{"compound": "the reaction C2H2* → 2 CH* on Al/Co-terminated CoAl(110) precovered with 7.7 Al(CH3) per nm²", "system": "0.91 nm² cell", "method": "rev-vdW-DF2", "remark": "not checked against measurements", "ΔE_rxn (species adsorbed separately) [eV]": 0.46}
{"compound": "the reaction SiFN(CH3)2* → N(CH3)2* + SiF* on Si-terminated Mo5Si3(110)", "method": "RPBE//rev-vdW-DF2", "remark": "not checked against measurements", "ΔE_rxn (species adsorbed separately) [eV]": 0.08}
{"compound": "the reaction SiH2Cl2* → SiH2Cl* + Cl* on Si-terminated IrSi(011) (axes b < a < c) precovered with 2.5 CH2CHCH2 per nm²", "system": "1.57 nm² cell", "method": "RPBE//rev-vdW-DF2", "remark": "not checked against measurements", "ΔE_rxn (species adsorbed separately) [eV]": -0.92}
{"compound": "reaction between surface-bound Ta(NH2)I3 and one hydrogen adatom to give Ta(NH2)I2 and HI, both adsorbed, on the N-terminated (10-11) face of epsilon-phase TaN", "method": "r2SCAN+rVV10//rev-vdW-DF2", "remark": "this method puts whole depositions too far uphill", "ΔE_rxn (species adsorbed separately) [eV]": 2.18}